According to DFT-r2SCAN, Pb₂WO₅ (space group C2/m) has a density of 7.98 g/cc, an energy above the convex hull of competing phases of 4 meV atom⁻¹ and a cohesive energy (E_coh) of 5.35 eV atom⁻¹. According to DFT-PBE, AlB2-type ThSi₂ has a density of 7.79 g/cc, an energy above the convex hull of competing phases of -125 meV atom⁻¹, a cohesive energy (E_coh) of 5.75 eV atom⁻¹ and a DOS at the Fermi level of 0.48 per eV per atom. As measured, it has a density of 7.78 g/cm³ (β, hexagonal, theoretical (X-ray) density). According to DFT-PBEsol, Rb₃BrCl₂ (space group P4/mmm) has an electron–phonon contribution to dE_g/dT near 300 K (lattice held fixed) of -1.594 meV/K, an electronic dielectric constant calculated with PBEsol of 2.8, a static dielectric constant (PBEsol) of 8.0 and a mean polar-mode phonon energy ħω from DFT-PBEsol of 19 meV. At the DFT-r2SCAN level, Ti₄VSn₃ (space group P3̄1m) shows a density of 6.69 g/cc, a cohesive energy (E_coh) of 4.48 eV atom⁻¹ and a DOS at the Fermi level of 0.67 per eV per atom. At the DFT-r2SCAN level, Pa₂C₂BrCl (space group P4mm) (face: (2 1 3)) shows a percentage area of the main crystallographic form in the equilibrium habit of 83 %, a particle flatness (Wulff model) of 12.46, a degree of elongation of the equilibrium particle shape of 1 and a contribution of {213} to the surface area of the equilibrium crystal shape (ECS) of 1 %. According to DFT-HSE06, Al₂TeS₂ (space group I4₁md) has a calculated band gap of 3.5 eV. At the DFT-r2SCAN level, BaZrMo2S6 (space group P-6) shows a total magnetic moment per atom of 0.0 μB/atom. At the VASP (PBEsol) level, GaSb, doped with 10^19.72 cm⁻³ Mg, grown at 700 °C with anion share 0.8 shows a log10 of the hole concentration in cm⁻³ of 19.74, a log₁₀ of the charge carried by compensating defects in e per cm³ of 15.18, a log10 of the solubility limit in cm⁻³ of 20.09 and a supersaturation (μ − μ_sat) of -0.169 eV. At the VASP (PBEsol with hybrid band edges) level, P-doped CdTe (10^16.8 cm⁻³) grown at 485 °C with an anion share of 0.42 (remark: in holes, at the solubility limit) shows a doping limit in cm⁻³ (log10) of 16.45. According to DFT-PBE, a (211)-oriented La₅Tl₃ surface (space group I4/mcm) has a surface energy per unit area of 0.8 J/m^2. At the HSE06, with the vacuum from r²SCAN+rVV10 level, a (110)-oriented Tl₃TaTe₄ surface (space group I4̄3m) shows a HSE06 E_vac − E_VBM at the most stable surface of 5.20 eV and an EA (HSE06) of 3.25 eV. According to VASP (PBEsol with hybrid band edges), Na-doped SnS (10^19.2 cm⁻³) grown at 700 °C with an anion share of 0.9 has a log10 of the hole concentration in cm⁻³ of 19.81, an acceptor level EA of 0.00140 eV, a log₁₀ of the charge carried by compensating defects in e per cm³ of 14.86, a log10 of the solubility limit in cm⁻³ of 20.53 and a supersaturation (μ − μ_sat) of -0.468 eV. According to PET-OMat corrected by r²SCAN+rVV10, by classical dynamics, Na₂DyCl₅ (space group P2₁/c) (element: Na, temperature: 600, vacancies: 2) has a log10 of the Na tracer diffusion coefficient (or its upper bound) at 600 K with 2% Na vacancies, from MD with a DFT-corrected potential of -5.38 cm²/s, a log σ_ion (or upper bound) for Na at T = 600 K and 2% Na-site vacancy concentration of -0.57 log₁₀ of S/cm and a Na diffusion activation energy Ea (2% of Na sites vacant, MD with a DFT-corrected MLIP) of 0.34 eV. According to r²SCAN+rVV10, TlPb₂Cl₂F₅ (space group C2/m) has a density of 7.28 g/cc, an energy above the convex hull of competing phases of 175 meV atom⁻¹ and a cohesive energy (E_coh) of 3.47 eV atom⁻¹. According to DFT-r2SCAN, LaPtZn (space group Pnma) has a density of 10.31 g/cc, an energy above the convex hull of competing phases of -29 meV atom⁻¹, a cohesive energy (E_coh) of 4.67 eV atom⁻¹ and a DOS at the Fermi level of 0.67 per eV per atom. At the RPBE energies in a Boltzmann average over cells with 0 to 3 CO level, Pt₃Sn/Ru(0001) under +2% strain at 200 °C shows a θ_CO of 0.00 ML.